DFT results

compound, space group, functional, mean atomic volume [Å^3/atom]
Ga4Al3P3Sb4, "R3m, #160", r²SCAN, 25.3
double perovskite Ba2CdWO6, "Fm-3m, #225", SevenNet-l3i5 (machine-learned potential), 15.3